First-principles data

With r2SCAN+rVV10, we obtain for a two-dimensional crystal of CdI2-type FeI2 (number of layers: 1) an E_vac − EF of 5.00 eV.